Simulation summary

orthorhombic Al$_{4}$TaTi (No. 38), (010)-oriented surface, d$_{slab}$ = 5.8 Å by SevenNet-l3i5 (machine-learned potential) → γ$_{surf}$ 1.68 J m-2
orthorhombic TiHfSi$_{4}$ (No. 22) by PBE → atomic volume 15.3 Å^3/atom
monoclinic TaInS$_{2}$Se$_{2}$ (No. 6), two-dimensional (2D) nanosheet, 1-layer slab by vdW-DF-cx (remark: doubtful) → EA 5.50 eV
TaNbN2 (P-6m2), Zr substituting for Nb, 1 in 9 by PBE → substitution energy E$_{sub}$ -0.23 eV